Relaxed structures from a DFT study of the reaction H2(g) + Cl* → H* + HCl(g) (exchange with a surface group; the molecule's H atom bonds to the surface group's Cl atom, and the rest of the molecule stays on the surface) at a surface Ga atom on otherwise clean GaP(110); a neighbouring P bears H

They can include metastable forms, forms that only their symmetry keeps from distorting, and reference structures, such as a clean host or a free molecule. Many lattices were held, and may come from another functional. Learned potentials proposed many of the starting structures, and made any amorphous part.

A slab (1 Cl, 30 Ga, 15 H and 30 P atoms), relaxed in r2SCAN+rVV10 with the first 24 atoms held:
76
Lattice="11.5332 0 0 0 10.8736 0 0 0 25" pbc="T T F"
H 1.922 3.625 6
H 5.767 3.625 6
H 9.611 3.625 6
H 1.922 9.062 6
H 5.767 9.062 6
H 9.611 9.062 6
H 0 0.534 6.114
H 3.844 0.534 6.114
H 7.689 0.534 6.114
H 0 5.97 6.114
H 3.844 5.97 6.114
H 7.689 5.97 6.114
P 0 1.359 7.282
P 3.844 1.359 7.282
P 7.689 1.359 7.282
Ga 1.922 2.718 7.282
Ga 5.767 2.718 7.282
Ga 9.611 2.718 7.282
P 0 6.796 7.282
P 3.844 6.796 7.282
P 7.689 6.796 7.282
Ga 1.922 8.155 7.282
Ga 5.767 8.155 7.282
Ga 9.611 8.155 7.282
P 1.924 4.018 9.212
P 5.768 4.009 9.225
P 9.61 4.012 9.218
Ga 3.851 5.373 9.18
Ga 7.687 5.373 9.179
Ga 11.53 5.37 9.174
P 1.923 9.447 9.219
P 5.768 9.445 9.221
P 9.609 9.451 9.214
Ga 0 10.808 9.179
Ga 3.847 10.804 9.167
Ga 7.687 10.811 9.178
P 3.852 1.296 11.093
P 7.689 1.281 11.117
P 11.531 1.285 11.121
Ga 1.918 2.646 11.104
Ga 5.784 2.661 11.144
Ga 9.605 2.652 11.122
P 3.846 6.7 11.137
P 7.695 6.707 11.129
P 11.525 6.712 11.114
Ga 1.921 8.068 11.11
Ga 5.77 8.07 11.116
Ga 9.609 8.086 11.111
P 1.917 4.047 13.019
P 1.912 9.463 13.029
P 5.788 9.453 13.041
P 9.606 9.48 13.023
Ga 3.857 10.768 12.987
P 5.78 3.987 13.08
P 9.602 4.003 13.062
Ga 3.883 5.377 13.14
Ga 7.679 5.38 13.122
Ga 11.508 5.39 13.096
Ga 11.529 10.832 13.099
Ga 7.688 10.86 13.113
Ga 1.925 7.703 14.535
Ga 9.603 7.734 14.54
Ga 9.576 2.282 14.638
Ga 1.764 2.353 14.56
Ga 5.77 7.7 14.57
P 3.859 1.364 14.853
Ga 5.943 2.594 14.982
P 11.526 6.589 15.139
P 7.698 1.079 15.179
P 11.507 1.109 15.195
P 3.836 6.587 15.177
P 7.702 6.59 15.167
H 3.717 0.488 15.955
H 9.813 3.955 16.575
H 9.104 3.743 16.715
Cl 5.786 3.771 16.817

A slab (1 Cl, 30 Ga, 15 H and 30 P atoms), relaxed in r2SCAN+rVV10 with the first 24 atoms held:
76
Lattice="11.5332 0 0 0 10.8736 0 0 0 25" pbc="T T F"
H 1.922 3.625 6
H 5.767 3.625 6
H 9.611 3.625 6
H 1.922 9.062 6
H 5.767 9.062 6
H 9.611 9.062 6
H 0 0.534 6.114
H 3.844 0.534 6.114
H 7.689 0.534 6.114
H 0 5.97 6.114
H 3.844 5.97 6.114
H 7.689 5.97 6.114
P 0 1.359 7.282
P 3.844 1.359 7.282
P 7.689 1.359 7.282
Ga 1.922 2.718 7.282
Ga 5.767 2.718 7.282
Ga 9.611 2.718 7.282
P 0 6.796 7.282
P 3.844 6.796 7.282
P 7.689 6.796 7.282
Ga 1.922 8.155 7.282
Ga 5.767 8.155 7.282
Ga 9.611 8.155 7.282
P 1.922 4.008 9.225
P 5.766 4.018 9.213
P 9.612 4.012 9.218
Ga 0.003 5.371 9.178
Ga 3.839 5.373 9.181
Ga 7.692 5.371 9.175
P 1.921 9.445 9.22
P 5.767 9.448 9.218
P 9.612 9.451 9.215
Ga 0.001 10.811 9.179
Ga 3.842 10.804 9.165
Ga 7.69 10.808 9.178
P 0 1.281 11.121
P 3.837 1.295 11.09
P 7.692 1.286 11.12
Ga 5.771 2.648 11.104
Ga 1.907 2.66 11.144
Ga 9.617 2.651 11.121
P 3.843 6.703 11.137
P 7.699 6.712 11.116
P 11.528 6.705 11.127
Ga 1.917 8.07 11.115
Ga 5.77 8.068 11.107
Ga 9.615 8.087 11.113
P 5.769 4.045 13.015
P 1.901 9.451 13.042
P 5.783 9.464 13.022
P 9.62 9.477 13.029
Ga 3.836 10.76 12.979
P 1.912 3.99 13.078
P 9.617 4.008 13.063
Ga 0.011 5.378 13.118
Ga 3.81 5.381 13.139
Ga 7.706 5.392 13.101
Ga 7.698 10.833 13.098
Ga 0.003 10.862 13.12
Ga 5.769 7.71 14.53
Ga 9.622 7.729 14.546
Ga 9.642 2.262 14.605
Ga 5.915 2.375 14.586
Ga 1.915 7.698 14.57
P 3.829 1.349 14.836
Ga 1.763 2.596 14.979
P 7.694 6.591 15.145
P 7.714 1.111 15.191
P 11.525 1.096 15.19
P 3.857 6.597 15.173
P 11.52 6.578 15.169
H 3.959 0.486 15.95
H 5.184 3.808 16.595
H 5.937 3.843 16.593
Cl 2.029 3.759 16.815

A slab (1 Cl, 30 Ga, 15 H and 30 P atoms), relaxed in r2SCAN+rVV10 with the first 24 atoms held:
76
Lattice="11.5332 0 0 0 10.8736 0 0 0 25" pbc="T T F"
H 1.922 3.625 6
H 5.767 3.625 6
H 9.611 3.625 6
H 1.922 9.062 6
H 5.767 9.062 6
H 9.611 9.062 6
H 0 0.534 6.114
H 3.844 0.534 6.114
H 7.689 0.534 6.114
H 0 5.97 6.114
H 3.844 5.97 6.114
H 7.689 5.97 6.114
P 0 1.359 7.282
P 3.844 1.359 7.282
P 7.689 1.359 7.282
Ga 1.922 2.718 7.282
Ga 5.767 2.718 7.282
Ga 9.611 2.718 7.282
P 0 6.796 7.282
P 3.844 6.796 7.282
P 7.689 6.796 7.282
Ga 1.922 8.155 7.282
Ga 5.767 8.155 7.282
Ga 9.611 8.155 7.282
P 1.922 4.015 9.218
P 5.768 4.008 9.224
P 9.611 4.009 9.219
Ga 3.848 5.371 9.178
Ga 7.689 5.369 9.176
Ga 11.529 5.371 9.177
P 1.919 9.448 9.217
P 5.77 9.449 9.216
P 9.611 9.451 9.219
Ga -0.001 10.812 9.182
Ga 3.845 10.803 9.158
Ga 7.69 10.814 9.183
P 0 1.281 11.132
P 3.848 1.29 11.078
P 7.692 1.284 11.129
Ga 1.917 2.648 11.118
Ga 5.78 2.655 11.14
Ga 9.611 2.65 11.126
P 3.845 6.715 11.123
P 7.701 6.705 11.123
P 11.518 6.71 11.124
Ga 1.909 8.066 11.106
Ga 5.783 8.067 11.102
Ga 9.606 8.099 11.127
Ga 3.851 10.726 12.94
P 1.928 4.034 13.035
P 1.898 9.446 13.031
P 5.804 9.457 13.017
Ga 7.68 0.018 13.149
P 5.767 3.992 13.063
P 9.608 4.01 13.066
Ga 3.875 5.385 13.104
Ga 7.674 5.371 13.106
Ga 11.528 5.381 13.109
P 9.598 9.491 13.054
Ga 11.528 10.846 13.127
Ga 5.793 7.717 14.538
Ga 9.58 2.281 14.63
Ga 1.929 7.698 14.555
Ga 9.618 7.724 14.554
Ga 1.813 2.414 14.689
P 3.871 1.293 14.775
Ga 5.849 2.65 15.001
P 11.511 1.133 15.208
P 7.658 1.166 15.21
P 0.002 6.577 15.162
P 3.87 6.602 15.151
P 7.701 6.579 15.156
H 3.758 0.448 15.906
H 5.449 3.535 16.264
H 3.809 3.716 16.595
Cl 2.516 3.701 16.901

A slab (1 Cl, 30 Ga, 15 H and 30 P atoms), relaxed in r2SCAN+rVV10 with the first 24 atoms held:
76
Lattice="11.5332 0 0 0 10.8736 0 0 0 25" pbc="T T F"
H 1.922 3.625 6
H 5.767 3.625 6
H 9.611 3.625 6
H 1.922 9.062 6
H 5.767 9.062 6
H 9.611 9.062 6
H 0 0.534 6.114
H 3.844 0.534 6.114
H 7.689 0.534 6.114
H 0 5.97 6.114
H 3.844 5.97 6.114
H 7.689 5.97 6.114
P 0 1.359 7.282
P 3.844 1.359 7.282
P 7.689 1.359 7.282
Ga 1.922 2.718 7.282
Ga 5.767 2.718 7.282
Ga 9.611 2.718 7.282
P 0 6.796 7.282
P 3.844 6.796 7.282
P 7.689 6.796 7.282
Ga 1.922 8.155 7.282
Ga 5.767 8.155 7.282
Ga 9.611 8.155 7.282
P 1.923 4.017 9.213
P 5.767 4.009 9.225
P 9.609 4.012 9.217
Ga 3.849 5.372 9.18
Ga 7.687 5.372 9.177
Ga 11.529 5.37 9.173
P 1.922 9.448 9.217
P 5.769 9.445 9.221
P 9.609 9.451 9.214
Ga 3.848 10.803 9.164
Ga 7.687 10.812 9.18
Ga 11.531 10.808 9.178
P 3.852 1.293 11.091
P 7.688 1.282 11.12
P 11.531 1.286 11.12
Ga 1.919 2.646 11.104
Ga 5.781 2.66 11.143
Ga 9.606 2.651 11.12
P 3.846 6.703 11.135
P 7.695 6.705 11.126
P 11.524 6.711 11.113
Ga 1.918 8.067 11.106
Ga 5.773 8.068 11.115
Ga 9.608 8.087 11.111
P 1.921 4.046 13.015
P 5.79 9.45 13.042
P 1.907 9.461 13.022
P 9.603 9.481 13.024
Ga 3.855 10.756 12.979
P 5.776 3.99 13.076
P 9.604 4.009 13.06
Ga 3.88 5.38 13.135
Ga 7.676 5.379 13.118
Ga 11.514 5.39 13.096
Ga 11.527 10.832 13.097
Ga 7.685 10.863 13.118
Ga 1.92 7.706 14.528
Ga 9.604 7.73 14.534
Ga 9.583 2.261 14.597
Ga 1.778 2.374 14.586
Ga 5.773 7.699 14.572
P 3.863 1.345 14.836
Ga 5.925 2.596 14.977
P 11.526 6.589 15.138
P 7.699 1.098 15.187
P 11.51 1.112 15.189
P 3.834 6.594 15.172
P 7.704 6.582 15.165
H 3.731 0.487 15.953
H 1.75 3.79 16.632
H 2.501 3.826 16.568
Cl 5.66 3.76 16.812

A slab (1 Cl, 30 Ga, 15 H and 30 P atoms), relaxed in r2SCAN+rVV10 with the first 24 atoms held:
76
Lattice="11.5332 0 0 0 10.8736 0 0 0 25" pbc="T T F"
H 1.922 3.625 6
H 5.767 3.625 6
H 9.611 3.625 6
H 1.922 9.062 6
H 5.767 9.062 6
H 9.611 9.062 6
H 0 0.534 6.114
H 3.844 0.534 6.114
H 7.689 0.534 6.114
H 0 5.97 6.114
H 3.844 5.97 6.114
H 7.689 5.97 6.114
P 0 1.359 7.282
P 3.844 1.359 7.282
P 7.689 1.359 7.282
Ga 1.922 2.718 7.282
Ga 5.767 2.718 7.282
Ga 9.611 2.718 7.282
P 0 6.796 7.282
P 3.844 6.796 7.282
P 7.689 6.796 7.282
Ga 1.922 8.155 7.282
Ga 5.767 8.155 7.282
Ga 9.611 8.155 7.282
P 1.924 4.018 9.212
P 5.768 4.009 9.225
P 9.61 4.011 9.219
Ga 3.851 5.373 9.181
Ga 7.688 5.372 9.178
Ga 11.529 5.37 9.173
P 1.923 9.447 9.219
P 5.769 9.445 9.222
P 9.609 9.452 9.213
Ga -0.001 10.808 9.179
Ga 3.848 10.804 9.167
Ga 7.688 10.811 9.179
P 3.853 1.295 11.094
P 7.689 1.281 11.118
P 11.532 1.286 11.121
Ga 1.919 2.647 11.103
Ga 5.783 2.662 11.144
Ga 9.606 2.651 11.123
P 3.846 6.7 11.138
P 7.696 6.706 11.129
P 11.525 6.713 11.113
Ga 1.922 8.069 11.109
Ga 5.771 8.069 11.117
Ga 9.609 8.086 11.109
P 1.917 4.048 13.02
P 1.913 9.464 13.027
P 5.789 9.452 13.044
P 9.605 9.483 13.019
Ga 3.858 10.766 12.988
P 5.779 3.987 13.08
P 9.602 4.002 13.062
Ga 3.882 5.376 13.14
Ga 7.679 5.38 13.122
Ga 11.507 5.39 13.093
Ga 11.529 10.832 13.097
Ga 7.687 10.862 13.115
Ga 1.925 7.703 14.53
Ga 9.605 7.735 14.53
Ga 9.576 2.282 14.639
Ga 1.761 2.351 14.557
Ga 5.771 7.699 14.573
P 3.858 1.365 14.852
Ga 5.941 2.594 14.982
P 11.526 6.591 15.135
P 7.698 1.08 15.182
P 11.506 1.107 15.195
P 3.835 6.586 15.178
P 7.706 6.592 15.164
H 3.717 0.491 15.957
H 9.814 3.974 16.539
H 9.14 3.709 16.745
Cl 5.786 3.771 16.817

A slab (1 Cl, 30 Ga, 15 H and 30 P atoms), relaxed in r2SCAN+rVV10 with the first 24 atoms held:
76
Lattice="11.5332 0 0 0 10.8736 0 0 0 25" pbc="T T F"
H 1.922 3.625 6
H 5.767 3.625 6
H 9.611 3.625 6
H 1.922 9.062 6
H 5.767 9.062 6
H 9.611 9.062 6
H 0 0.534 6.114
H 3.844 0.534 6.114
H 7.689 0.534 6.114
H 0 5.97 6.114
H 3.844 5.97 6.114
H 7.689 5.97 6.114
P 0 1.359 7.282
P 3.844 1.359 7.282
P 7.689 1.359 7.282
Ga 1.922 2.718 7.282
Ga 5.767 2.718 7.282
Ga 9.611 2.718 7.282
P 0 6.796 7.282
P 3.844 6.796 7.282
P 7.689 6.796 7.282
Ga 1.922 8.155 7.282
Ga 5.767 8.155 7.282
Ga 9.611 8.155 7.282
P 1.924 4.018 9.212
P 5.767 4.008 9.226
P 9.609 4.013 9.217
Ga 3.851 5.374 9.181
Ga 7.686 5.372 9.178
Ga 11.53 5.371 9.174
P 1.923 9.447 9.218
P 5.768 9.445 9.221
P 9.608 9.452 9.214
Ga -0.001 10.807 9.178
Ga 3.847 10.804 9.166
Ga 7.687 10.812 9.179
P 3.852 1.295 11.092
P 7.688 1.281 11.119
P 11.531 1.286 11.119
Ga 1.919 2.647 11.103
Ga 5.782 2.662 11.146
Ga 9.605 2.651 11.119
P 3.846 6.701 11.139
P 7.693 6.706 11.127
P 11.524 6.714 11.113
Ga 1.921 8.068 11.109
Ga 5.77 8.071 11.117
Ga 9.607 8.086 11.11
P 1.918 4.05 13.017
P 1.913 9.463 13.025
P 5.787 9.453 13.045
P 9.602 9.479 13.023
Ga 3.856 10.768 12.987
P 5.777 3.986 13.084
P 9.602 4.009 13.059
Ga 3.883 5.379 13.143
Ga 7.675 5.38 13.12
Ga 11.511 5.393 13.095
Ga 11.527 10.826 13.092
Ga 7.685 10.862 13.116
Ga 1.762 2.35 14.549
Ga 1.923 7.705 14.532
Ga 9.606 7.73 14.535
Ga 9.579 2.26 14.595
Ga 5.772 7.699 14.573
P 3.855 1.361 14.849
Ga 5.937 2.596 14.991
P 11.528 6.588 15.138
P 7.703 1.088 15.187
P 11.505 1.107 15.187
P 3.835 6.59 15.18
P 7.705 6.585 15.165
H 3.705 0.487 15.951
Cl 5.737 3.764 16.826
H 5.461 0.873 18.068
H 5.33 0.148 18.177

A slab (30 Ga, 14 H and 30 P atoms), relaxed in r2SCAN+rVV10 with the first 24 atoms held:
74
Lattice="11.5332 0 0 0 10.8736 0 0 0 25" pbc="T T F"
H 1.922 3.625 6
H 5.767 3.625 6
H 9.611 3.625 6
H 1.922 9.062 6
H 5.767 9.062 6
H 9.611 9.062 6
H 0 0.534 6.114
H 3.844 0.534 6.114
H 7.689 0.534 6.114
H 0 5.97 6.114
H 3.844 5.97 6.114
H 7.689 5.97 6.114
P 0 1.359 7.282
P 3.844 1.359 7.282
P 7.689 1.359 7.282
Ga 1.922 2.718 7.282
Ga 5.767 2.718 7.282
Ga 9.611 2.718 7.282
P 0 6.796 7.282
P 3.844 6.796 7.282
P 7.689 6.796 7.282
Ga 1.922 8.155 7.282
Ga 5.767 8.155 7.282
Ga 9.611 8.155 7.282
P 1.924 4.018 9.213
P 5.768 4.007 9.225
P 9.611 4.012 9.219
Ga 3.853 5.373 9.179
Ga 7.686 5.371 9.178
Ga 11.531 5.372 9.176
P 1.923 9.447 9.219
P 5.768 9.448 9.22
P 9.609 9.451 9.215
Ga -0.001 10.807 9.178
Ga 3.846 10.805 9.167
Ga 7.688 10.812 9.178
P -0.001 1.277 11.125
P 3.852 1.292 11.095
P 7.69 1.278 11.121
Ga 1.918 2.643 11.102
Ga 9.608 2.648 11.121
Ga 5.784 2.658 11.145
P 3.847 6.708 11.131
P 7.694 6.71 11.125
P 11.525 6.718 11.116
Ga 1.923 8.073 11.114
Ga 5.772 8.076 11.116
Ga 9.607 8.091 11.116
P 1.922 4.05 13.011
P 1.923 9.455 13.045
P 5.79 9.459 13.046
P 9.599 9.473 13.04
Ga 3.861 10.781 13.003
Ga 7.685 0 13.132
P 5.779 3.973 13.077
P 9.606 4.008 13.059
Ga 3.894 5.371 13.116
Ga 7.669 5.37 13.103
Ga 11.514 5.389 13.092
Ga 11.532 10.815 13.102
Ga 1.778 2.348 14.544
Ga 9.581 2.26 14.6
Ga 1.932 7.692 14.556
Ga 5.78 7.701 14.564
Ga 9.613 7.718 14.552
P 3.883 1.39 14.86
Ga 5.939 2.695 15.069
P 0.001 6.571 15.15
P 7.683 1.126 15.184
P 11.514 1.114 15.187
P 3.854 6.572 15.168
P 7.702 6.571 15.158
H 3.704 0.507 15.953
H 5.777 3.59 16.325
